With r²SCAN, we obtain for La3CoAg2 (#65) a mean Bader charge on lanthanum atoms of 1.10 e, a mean Bader charge on cobalt atoms of -1.41 e and a mean Bader charge on silver atoms of -0.94 e. With r²SCAN, we obtain for ScMg4 (I4/m) a mean Bader charge on scandium atoms of 0.64 e and a mean Bader charge on magnesium atoms of -0.16 e.